First-principles data

MS-PBEl run on tetragonal NbPd in P4/nmm finished: average volume per atom = 16.4 Å³ per atom
DFT-r2SCAN run on monoclinic Ca2CrN2 in C2/m finished: average volume per atom = 15.5 Å³ per atom
DFT-PBEsol run on rhombohedral In5P2Sb3 in R3m finished: average volume per atom = 30.8 Å³ per atom
DFT-PBEsol run on monoclinic Lu4O4H3F in Pm finished: average volume per atom = 11.7 Å³ per atom
rigid-ion Morse (force field) run on orthorhombic SrCaTi2O6 in Imm2 finished: average volume per atom = 11.7 Å³ per atom
r²SCAN+rVV10 run on rhombohedral SnSb2S2Te2 in R3m finished: average volume per atom = 28.3 Å³ per atom
HSEsol run on tetragonal RePt8 in I4/mmm finished: average volume per atom = 14.7 Å³ per atom
r²SCAN+D3(BJ) run on hexagonal Sc3RhAl3Sn2 in P-62m finished: average volume per atom = 19.1 Å³ per atom
DFT-r2SCAN run on trigonal YCu3As2 in P-3m1 finished: average volume per atom = 16.2 Å³ per atom
PET-OMat-S (machine-learned potential) run on tetragonal Ti4RhPd in P4/mmm finished: average volume per atom = 15.8 Å³ per atom
DFT-r2SCAN run on tetragonal NbPd2Al in P4/mmm, at p = 6 GPa finished: average volume per atom = 14.6 Å³ per atom
DFT-r2SCAN run on orthorhombic Ba2Mg2SeS3 in Pmm2 finished: average volume per atom = 26.3 Å³ per atom